DFT results

surface-hydroxylated m-HfO$_{2}$($\bar{1}$11) (2.3 OH_t and 2.3 OH_br per nm²), O atom (in C6H17HfN2O; bonded to H and Hf, and to Hf of the surface) of the adsorbed product of the step O-Hf(NEtMe)3* + H2O → O-Hf(NEtMe)2(OH)* + HNEtMe (earlier: Hf(NEtMe)4 binds at O-H and loses NEtMe as HNEtMe), θ = 0.76 nm⁻² by HSE06 ΔSCF on r²SCAN+rVV10 geometries (remark: not checked against measurements; the product may have lower forms) → ΔE$_{B}$(O 1s) relative to O bound to 2 H in H$_{2}$O(g) -2.57 eV
monoclinic HfO2(010) between TiN(001) electrodes with 7.5 more O per nm², O atom (bonded to 2 Ti at 1.76 to 2.13 Å and 1 Hf at 2.09 Å; 3.1 Å from the defect's centre; 2.0 Å into the monoclinic HfO2(010) from the electrode's outer plane) at Si on Hf's site (3.4 Å into the monoclinic HfO2(010) from the electrode's outer plane) in a stack by LAK ΔSCF on r²SCAN geometries (remark: atoms' shifts narrowly missed their lab check; one small model of the interface) → XPS binding-energy shift of O 1s from the same atom's defect-free value 0.08 eV
amorphous Ga-Zn oxide (Ga:Zn = 1:1), O atom (neighbours Ga at 1.84 Å (which has 4 O), Ga at 1.86 Å (4 O), Ga at 1.94 Å (3 O); 3.18 Å from the defect) at an O vacancy (charge 0; the missing O was bonded to 2 Ga and 1 Zn; nearest metals Zn at 1.6 Å, Ga at 1.6 Å, Ga at 2.7 Å, Zn at 3.7 Å and Ga at 3.7 Å) by HSE06 ΔSCF on r²SCAN geometries (remark: not checked against measurements; a learned potential made the glass) → core-electron binding energy shift ΔCEBE of O 1s from the O mean in the defect-free film -0.12 eV
a-HfO$_{2}$/a-SiO$_{2}$ capacitor with TiN(001) top and bottom electrodes and an extra 1.7 O atoms per nm², O atom (bonded to 2 Si at 1.60 to 1.63 Å with an angle of 148°; 4.4 Å into the amorphous SiO2 from the electrode's outer plane) in a stack by r²SCAN ΔSCF (remark: atoms' shifts narrowly missed their lab check; one small model of the interface; the shift's zero is unsure by a few tenths of an eV; includes this model's interface dipole) → O 1s CLS vs. mean BE in a-HfO$_{2}$ at 3–5.5 Å from the metal 1.84 eV
amorphous HfO2 on amorphous SiO2, O atom (bonded to 3 Hf at 2.00 to 2.20 Å; 3.5 Å from the defect's centre; 4.3 Å into the amorphous HfO2 from the interface) at interstitial H (charge -1; 3.0 Å into the amorphous HfO2 from the interface) in a stack by r²SCAN ΔSCF on HSE06 geometries (remark: atoms' shifts narrowly missed their lab check; one small model of the interface) → O 1s chemical shift from the average binding energy in the bulk-like region of the amorphous HfO$_{2}$ in the absence of the defect -0.61 eV
anatase TiO$_{2}$ (I4$_{1}$/amd, tetragonal), defect pair of a H interstitial defect and substitutional Mg on the Ti site (H$_{\mathrm{i}}$–Mg$_{\mathrm{Ti}}$), charge -1, atom: O with 2 Ti at 1.86 Å and 1 Mg at 2.10 Å, 2.1 Å from the defect by HSE06 ΔSCF on r²SCAN geometries (remark: such values missed their lab check) → O 1s BE shift vs. pristine crystal -0.45 eV
amorphous In-Ga-Zn-O (In:Ga:Zn = 3:1:2), O atom (neighbours In at 2.05 Å (which has 5 O), In at 2.08 Å (5 O), In at 2.20 Å (6 O); 2.98 Å from the defect) at an O vacancy (charge +2; the missing O was bonded to 1 In, 1 Ga and 2 Zn; nearest metals Zn at 2.0 Å, Zn at 2.3 Å, In at 2.6 Å, Ga at 2.6 Å and In at 3.3 Å) by LAK ΔSCF on r²SCAN geometries (remark: not checked against measurements; a learned potential made the glass; without the cell's charged background, about 0.2 eV higher per unit of positive charge) → core-electron binding energy shift ΔCEBE of O 1s from the O mean in the defect-free film -0.46 eV
amorphous HfO$_{2}$ film on amorphous InGaZnO$_{4}$, O atom (bonded to 3 Hf at 2.05 to 2.19 Å; 5.4 Å from the defect's centre; 4.1 Å into the amorphous HfO2 from the interface) at an O vacancy with added 2 F (charge 0; 0.8 Å into the amorphous HfO2 from the interface) in a stack by HSE06 ΔSCF (remark: atoms' shifts narrowly missed their lab check; one small model of the interface; includes a wider rearrangement of the stack; atoms move off their sites) → XPS binding-energy shift of O 1s from the same atom's defect-free value -0.20 eV
bare Ge(100), with buckled dimers (p(2×2)), O atom (bonded to Mo) of intact adsorbed MoO2Cl2, coverage 0.78 per nm² by PBEsol ΔSCF on r²SCAN+rVV10 geometries (remark: not checked against measurements; less sure, as electrons probably drifted into a level that the hole pulls down) → O 1s binding energy minus that of O bonded to Mo in gaseous MoO$_{2}$Cl$_{2}$ -2.71 eV
HfO$_{2}$/SiO$_{2}$ doped with La on (001)-oriented Si, O atom (bonded to 2 Si at 1.65 to 1.66 Å with an angle of 134°; 3.3 Å from the defect's centre; 1.3 Å into the amorphous SiO2 from the Si/SiO2 interface at the channel's upper face) at a Si dangling bond (backed by three Si) (charge +1; 1.0 Å into the Si from the Si/SiO2 interface at the channel's upper face) in a stack by HSE06 ΔSCF (remark: atoms' shifts narrowly missed their lab check; one small model of the interface) → O 1s core-level shift relative to the mean binding energy inside the defect-free amorphous SiO$_{2}$ on the channel's upper face -0.66 eV
low-density a-InGaZnO$_{4}$ model with ρ = 5.24 g·cm⁻³, O atom (neighbours Zn at 1.92 Å (which has 4 O), Ga at 1.92 Å (4 O), Ga at 1.94 Å (4 O), Zn at 2.40 Å (4 O); 2.75 Å from the defect) at an O vacancy holding one H (charge +1; as H on metal; the missing O was bonded to 2 In and 2 Zn; nearest metals In at 2.0 Å, Zn at 2.2 Å, In at 2.2 Å, Zn at 2.3 Å and Ga at 3.4 Å) by r²SCAN ΔSCF (remark: not checked against measurements; a learned potential made the glass; without the cell's charged background, about 0.2 eV higher per unit of positive charge) → core-electron binding energy shift ΔCEBE of O 1s from the O mean in the defect-free film 0.73 eV
amorphous In-Ga-Zn oxide (In:Ga:Zn = 10:1:1), O atom (neighbours In at 2.06 Å (which has 5 O), In at 2.08 Å (4 O), In at 2.11 Å (5 O); 2.64 Å from the defect) at interstitial H (charge -1; as H on metal; nearest metals In at 1.9 Å, In at 2.2 Å, In at 2.6 Å, In at 3.2 Å and In at 3.3 Å) by HSE06 ΔSCF on r²SCAN geometries (remark: not checked against measurements; a learned potential made the glass; usually not the lowest form at this charge; without the cell's charged background, about 0.2 eV higher per unit of positive charge) → core-electron binding energy shift ΔCEBE of O 1s from the O mean in the defect-free film -0.39 eV